{"compound": "cubic niobium (Nb)", "space_group": "Im-3m, no. 229", "system": "freestanding 1.41 nm thick membrane with (110) surface orientation, made, 6 monolayers, 300 K, transport along [1-1-1]", "method": "PBEsol on rescaled r²SCAN geometries", "remark": "not checked against measurements", "ballistic conductance per width [G₀/nm]": 25.4, "ballistic conductance per cross-sectional area [×10¹⁵ S/m²]": 1.41, "ratio to the bulk's ballistic conductance per area": 0.735, "ratio to the bulk's conductivity (at the same constant relaxation time)": 0.593}
{"compound": "amorphous HfO2 with 6.7 OH/nm²", "system": "(cyclopentadienyl)trimethoxohafnium adsorbed, 1.19 nm² of surface per supercell", "method": "transition-state theory on optB88-vdW//r²SCAN+rVV10", "remark": "not checked against measurements; one patch of a glass that a learned potential made", "Arrhenius activation energy of molecular desorption (250 °C) [eV]": 2.54, "log10 of the rate constant of molecular desorption in s⁻¹ (150 °C)": -5.4, "log10 of the rate constant of molecular desorption in s⁻¹ (250 °C)": 0.3, "log10 of the rate constant of molecular desorption in s⁻¹ (350 °C)": 4.3, "log10 of the rate constant of molecular desorption in s⁻¹ (450 °C)": 7.1}
{"compound": "dissociative ionization of gas-phase C2F5Br by electron impact to give CF2BrCF2⁺ + F + 2e⁻", "system": "parent molecule: bromopentafluoroethane", "method": "B2GP-PLYP-D3(BJ)//ωB97X-D3(BJ)", "remark": "this method's mean absolute error is over its lab check's limit", "thermochemical threshold energy at 0 K [eV]": 13.95}
{"compound": "wurtzite-type Al0.75Sc0.25N with indium substituted on 8.33% of the cation sites", "system": "zero external stress, random alloy modelled by one Al32Sc12In4N48 SQS, no domain walls", "method": "DFT-r2SCAN", "remark": "not checked against measurements", "piezoelectric constant e33 [C/m²]": 1.99, "piezoelectric constant e31 [C/m²]": -0.66, "piezoelectric constant e15 [C/m²]": -0.28, "piezoelectric constant e31,f of a clamped film [C/m²]": -1.64}
{"compound": "gaseous Ti(O)H", "system": "name: hydridooxotitanium", "method": "PBE0-D3(BJ)//ωB97X-D3(BJ)", "remark": "not checked against measurements", "vertical ionization energy [eV]": 8.19, "adiabatic ionization energy [eV]": 7.73, "vertical electron affinity [eV]": 1.12, "adiabatic electron affinity [eV]": 1.19, "anion vertical detachment energy [eV]": 1.23}
{"compound": "In2O3 in the amorphous phase", "system": "O atom (bonded to 4 In; to 3 In without the defect; 3.46 Å from the defect) at an O vacancy (charge +2; the missing O was bonded to 4 In; nearest metals In at 2.1 Å, In at 2.2 Å, In at 2.3 Å, In at 2.7 Å and In at 3.5 Å)", "method": "DFT-r2SCAN", "remark": "such values missed their lab check; a learned potential made the glass; the structure isn't a minimum in HSE06; includes a lasting rearrangement of the glass; the sign means little, as η is near 1", "quadrupole coupling C_Q of ¹⁷O [MHz]": -2.21, "field-gradient asymmetry η": 0.97}
{"compound": "rhombohedral yttrium oxyfluoride", "system": "interstitial Na", "method": "DD-RSH-CAM", "remark": "this charge state isn't settled", "distance from the Na atom to its nearest neighbour, F (charge -1) [Å]": 2.25}
{"compound": "amorphous Al2O3 with 7.2 OH per nm²", "system": "N atom (bonded to 2 C) of intact adsorbed 1,2,4-triazole, coverage 0.90 per nm²", "method": "r²SCAN ΔSCF on r²SCAN+rVV10 geometries", "remark": "one small patch, and a learned potential made the glass; the surface is metastable, as it has a lower form", "core-level N 1s binding energy (from the vacuum level of the adsorbate-free surface, calibrated to one measured line) [eV]": 404.86}